Calculated properties

The (010) surface of RhGe (Pnma) was studied in DFT-r2SCAN, where its work function equals 4.61 eV.

Within DFT-r2SCAN, potassium tetraselenoantimonate (R3c, no. 161) is found to have a calculated band gap of 1.83 eV.

The (120) face of Ba3ZnAl4 (Pmmn, no. 59) was studied in DFT-r2SCAN, where its work function equals 1.76 eV.

LiIr2O6 (P321, no. 150) was studied in DFT-r2SCAN, where its energy to sulfide it with H2S equals -8.15 eV per H₂S.

The (100) face of CaPtSi (P2_13, no. 198) was studied in DFT-r2SCAN, where its work function equals 3.60 eV.

Within DFT-r2SCAN, SrYGa3O7 (Cmm2, no. 35) is found to have a volume of 13.7 Å³ per atom.

Within the study of adsorption in HSE06+D4 (starting from r2SCAN's structures), the (21-30) surface of La3BeInS7 (P63) is found to have an adsorption energy of CO by HSE06+D4 of -0.53 eV.

Within DFT-r2SCAN, Ta2Rh3Pd3 (Pmmm, no. 47) is found to have a net moment of 0.00 μB per atom.

Within r2SCAN+U, Sr16Ni15IrO48 (P-1, no. 2) is found to have a shear modulus of 37 GPa and a Young's modulus of 100 GPa.

The (100) face of Fe2AlO4 spinel was studied in DFT-r2SCAN (remark: on (100), next to Fe and O), where its barrier to splitting adsorbed H2 in r2SCAN equals 0.45 eV, its barrier to splitting gaseous H2 in r2SCAN equals 0.28 eV, its energy of H2's fragments side by side in r2SCAN equals 0.20 eV and its transition-state energy for splitting H2 in r2SCAN equals 0.28 eV.

Within DFT-r2SCAN, the (10-13) face of Ti2Cr3Si (P6_3/mmc, no. 194) (spin-restricted) is found to have a surface energy of 2.83 J/m².

Ti5MoN6 (P6_3/mmc, no. 194) was studied in DFT-r2SCAN, where its density equals 6.07 g/cm³, its energy above competing phases equals 60 meV/atom, its cohesive energy equals 6.46 eV/atom and its states at Fermi level equals 0.48 per eV per atom.

Within DFT-r2SCAN, the (11-2) surface of Hf4CuSi4 (C2/m) is found to have a work function of 4.41 eV.

Within r2SCAN+rVV10, Cs2Si2Se5 (C2/c, no. 15) is found to have a shear modulus of 6 GPa and a Young's modulus of 16 GPa.

Within DFT-PBEsol, Ti2CdC MAX phase is found to have a mean surface energy of the equilibrium shape of 1.89 J/m², a flatness of the equilibrium shape of 1.14, an elongation of the equilibrium shape of 1, a sphericity of the equilibrium shape of 0.92 and a formation energy of a 5 nm particle of -0.377 eV per atom.

Within DFT-r2SCAN, Sr3Co(CN)3 (P6_3/m, no. 176) is found to have an energy of formation of -0.73 eV per atom.